Computed values

## amorphous indium zinc oxide (In:Zn = 5:1 in atomic ratio) with interstitial oxygen, site where the 0 charge state forms a peroxide anion, each O coordinated to two In, at 2.11 and 2.17 Å for one O and 2.12 and 2.16 Å for the other
DD-PBE0 results
remark: a learned potential made the glass; not checked against measurements, and a related check on crystals missed; a single hole may be bound too weakly; one site in one model; includes a lasting rearrangement of the glass; a lower form of another sort isn't counted
effective correlation energy U: -1.68 eV

## amorphous HfO2 with 6.7×10¹⁴ OH/cm², reaction O-H* + Ru(tmm)(CO)3 → O-Ru(CO)3(tmm·H)* (Ru(tmm)(CO)3 = tricarbonyl(trimethylenemethane)ruthenium) at a full inhibitor layer of 3-hexyne (bound by hexyne + H* → C6H11*; 2.5 per nm²), in-plane cell area 1.19 nm²
r2SCAN+rVV10 results
remark: one patch of a glass that a learned potential made
Bader charge of the reacting O atom at the transition state: -1.28 e
Bader charge of the reacting H atom at the transition state: 0.46 e
Bader charge of the reacting Ru atom at the transition state: 1.01 e
Bader charge of the reacting C atom at the transition state: -0.18 e

## the reaction Ru(CH2CHCHCH2)(PhEt)* → Ru(PhEt)* + CH2CHCHCH2* on Ru(0001) precovered with 0.6 PhEt per nm², 1.59 nm² cell, PhEt: ethylbenzene
RPBE//rev-vdW-DF2 results
remark: DFT didn't follow the whole path; the reactant is unbound in this method, so this means little
activation barrier from the adsorbed reactant: 0.28 eV

## a-InGaZnO4 surface, OH coverage 6.9 nm⁻², reaction O-H* + MoO2Cl2 → O-MoO2Cl* + HCl (first ligand exchange), in-plane supercell area 1.16 nm²
ωB97M-V//r2SCAN+rVV10 results
remark: not checked against measurements; one patch of a glass that a learned potential made
adsorption energy before reaction (negative if bound): -1.93 eV
reaction energy (from the separated reactants to the separated products): -1.01 eV
reaction energy (from the separated reactants to the adsorbed products, before desorption): -1.30 eV
desorption energy of the gaseous product: 0.29 eV

## anatase-phase TiO2 with 1 Zn substituted for Ti and 1 O atom removed in a cell of 16 formula units, minimum-energy configuration among those examined, at zero applied stress
r2SCAN+rVV10 results
remark: this method missed its lab check; these methods wrongly put other TiO2 phases below rutile
energy relative to the rutile phase: 28.0 meV per formula unit

## wurtzite GaN, V_Ga–Al_Ga complex, charge 0, spin 3/2, about Cs symmetry, nucleus: N with 3 Ga at 1.91 to 1.92 Å, 3.49 Å from the atom with the most spin
DFT-HSE06 results
principal ¹⁴N hyperfine value (smallest in size): 2.10 MHz
principal ¹⁴N hyperfine value (middle in size): 2.11 MHz
principal ¹⁴N hyperfine value (largest in size): 33.8 MHz
core-polarization part of the isotropic ¹⁴N hyperfine coupling: -10.9 MHz

## Si(100)-(2×1):H (one H per dimer atom), reaction Si-H* + SiMe3(NHSiMe3) → Si-SiMe3* + SiMe3(NH2) (ligand exchange on a hydrogen-ended surface), A_cell = 1.18 nm²
HSE06-D3(BJ)//r2SCAN+rVV10 results
remark: not checked against measurements
adsorption energy before reaction (negative if bound): -0.63 eV
reaction energy (from the separated reactants to the separated products): 0.06 eV
reaction energy (from the separated reactants to the adsorbed products, before desorption): -0.42 eV
desorption energy of the gaseous product: 0.48 eV

## substitutional N at the Al site 2.1 Å below the Al/Ni-terminated NiAl(110) surface, N does not stay on-site when relaxed
rev-vdW-DF2 results
remark: this method missed its lab check on pure metals; metastable, as the impurity lies lower away from the site
substitution energy (N taken from gaseous NH3 minus 3/2 H2, Al returned to solid Al): 3.63 eV
segregation energy (from the like site 4.2 Å deep, negative if this site is favored): -0.54 eV

## Al3O3N in the amorphous state, one Ar atom, solute at rest in its lowest-energy site in one amorphous cell, centred 2.14 Å from the nearest atom of the solute-free host, minimum solute–host separation r(Ar–O) = 2.50 Å
r2SCAN+rVV10 results
remark: a learned potential made the glass
Bader charge of Ar: -0.06 e
largest displacement of an atom of the glass: 0.51 Å
strain energy of the glass: 0.65 eV

## α-quartz SiO2 (space group P3221), B on Si's site, charge -1, atom: O with 1 B at 1.47 Å and 1 Si at 1.58 Å, 1.5 Å from the defect
PBEsol ΔSCF on r2SCAN geometries results
remark: such values missed their lab check
core-level O 1s binding-energy shift (relative to the perfect crystal): -2.05 eV

## the gas-phase dissociative ionization e⁻ + MoCl3(OMe) → MoCl2(OMe)⁺ + Cl + 2 e⁻
B2GP-PLYP-D3(BJ)//ωB97X-D3(BJ) results
remark: not checked against measurements
thermochemical threshold energy at 0 K: 11.29 eV

## the gas-phase reaction S(NEt2)2 → SH(NEt2) + EtN=CHMe
CCSD(T)//PBE0-D3(BJ) results
remark: not checked against measurements
reaction enthalpy at 298 K: 31.5 kJ/mol

## gaseous NiOCl, name: chlorooxonickel
ωB97M-V//ωB97X-D3(BJ) results
change in the anion's energy on relaxing from the neutral's geometry: -0.02 eV

## amorphous In-Ga oxide (In:Ga = 1:2), O atom (bonded to 2 In and 2 Ga; 2.32 Å from the defect) at an O vacancy (charge 0; the missing O was bonded to 2 In and 1 Ga; nearest metals Ga at 1.6 Å, In at 1.9 Å, In at 2.4 Å, Ga at 3.0 Å and Ga at 3.4 Å)
HSE06 on r2SCAN geometries results
remark: such values missed their lab check; a learned potential made the glass
quadrupole coupling C_Q of ¹⁷O: 3.53 MHz

## N vacancy close to the Si3N4/Al0.25Ga0.75N interface for the two polar orientations of Al0.25Ga0.75N, 3.3 Å into Al0.25Ga0.75N from interface 2, N-face Al0.25Ga0.75N (000-1) / Si3N4, mixed 1 Al, 3 Ga coordination
TASK results
remark: one site in one model; not converged with the cell's size; the same calculation in HSE06 missed its lab check
effective correlation energy U (charge +2): -0.05 eV

## otherwise clean Si0.75Ge0.25(001)-2×1, strained to the lattice of Si (−1.0%), reaction H* + H* → H2(g) (recombinative desorption) at neighbouring atoms of two dimers in one row (Si-H and Ge-H), 2.36 nm² cell
rev-vdW-DF2//r2SCAN+rVV10 results
remark: r2SCAN+rVV10 missed its lab check on barriers; one random arrangement of the alloy
activation barrier: 1.43 eV
reverse barrier (from the adsorbed products): 0.51 eV